At the transition-state theory on rev-vdW-DF2//r²SCAN+rVV10 (no better than guessing on published processes) level, the initial uptake of MoCl5 with no inhibitor on adsorbate-free TiC(100) paired with non-crystalline SiO2 bearing 4.1 OH per square nanometre (precursor at 10 Pa) (remark: this method missed its lab check on sticking probabilities; first steps on ideal surfaces, not a film's selectivity; one patch of a glass that a learned potential made; the slab has a lower form; this approach missed its lab check on selectivity; uptake on SiO2 may be too low; uptake on TiC(100) may be too high) shows a log₁₀ of the uptake-rate ratio of TiC(100) to SiO2 at 250 °C of 2, a log₁₀ of the uptake-rate ratio of TiC(100) to SiO2 at 400 °C of 2.5 and a log₁₀ of the uptake-rate ratio of TiC(100) to SiO2 at 550 °C of 2.8.